Computed values

formula & space group & case & method & remark & result \\
\hline
TaNb2WS8 & Imm2 & neutral S vacancy (V_S) (site 3 of 4), 24-atom supercell, elemental reference states & PET-OMAD-S (machine-learned potential) & doubtful: it includes the strain energy of another functional's geometry & E_form 2.66 eV \\
WC-type HfS & P-6m2 & Se substituting for S, 1 in 18 & r2SCAN+SOC & doubtful: it includes the strain energy of another functional's geometry & substitution energy E_sub 0.91 eV \\
NaPbIrH6(110) slab & F-43m & thickness t = 10.4 Å & DFT-HSE06 & - & specific surface energy 0.21 J/m^2 \\
Ni4Co2AuIn3 & Pm & - & MACE-MPA-0 (machine-learned potential) & - & Debye temperature derived from elastic moduli 226.5 K \\